## rutile titania [P42/mnm], Ru_Ti, total magnetization (μB): 3 for q = +1, 2 for q = 0, metastable minimum for q = +1
r2SCAN + one-dimensional multiphonon theory with HSE06 coupling results
remark: the carrier changes its orbital on the way; depends on the cell's size; the host also self-traps holes; other routes probably dominate; such values missed their lab check badly, and real capture can be far faster
direct multiphonon hole capture cross-section at 300 K, charge state 0: 8.1e-20 cm²

## 3C-SiC [F-43m], Pt on Si's site, net spin 0 μB at charge +2 and 1 μB at charge +1
HISS + one-dimensional multiphonon theory with HSE06 coupling results
remark: the same atoms are lower as another defect; the carrier changes its orbital on the way; from an extrapolated curve; other routes probably dominate; such values missed their lab check badly, and real capture can be far faster
electron capture cross-section σn at 300 K via direct multiphonon emission, defect charge q = +2 before capture: 3.7e-23 cm²

## alpha-Al2O3 [R-3c], F on O's site next to a vacancy of O, net spin 0 μB at charge -1 and 1 μB at charge -2
DD-r2SCAN + one-dimensional multiphonon theory with HSE06 coupling results
remark: a lower electronic state was found; the same atoms are lower as another defect; such values missed their lab check badly, and real capture can be far faster
electron capture cross-section σn at 300 K via direct multiphonon emission, defect charge q = -1 before capture: 3.6e-17 cm²

## m-hafnium dioxide, H_i-W_Hf pair, total magnetization (μB): 2 for q = -1, 1 for q = -2, metastable minimum for q = -2
HISS + one-dimensional multiphonon theory with HSE06 coupling results
remark: such values missed their lab check badly, and real capture can be far faster
electron capture cross-section σn at 300 K via direct multiphonon emission, defect charge q = -1 before capture: 1.4e-20 cm²

## monoclinic zirconium oxide, Nb_Zr, total magnetization (μB): 0 for q = +1, 1 for q = 0
r2SCAN + one-dimensional multiphonon theory with HSE06 coupling results
remark: from an extrapolated curve; near or past the s-wave limit, so it only shows fast capture; such values missed their lab check badly, and real capture can be far faster
electron capture cross-section σn at 300 K via direct multiphonon emission, defect charge q = +1 before capture: 2e-13 cm²

## InGaZnO4 [P2/m], Al on Ga's site next to interstitial F, with its cations ordered, net spin 1 μB at charge 0 and 0 μB at charge -1
HISS + one-dimensional multiphonon theory with HSE06 coupling results
remark: the carrier changes its orbital on the way; from an extrapolated curve; near or past the s-wave limit, so it only shows fast capture; such values missed their lab check badly, and real capture can be far faster
direct multiphonon hole capture cross-section at 300 K, charge state -1: 1.3e-12 cm²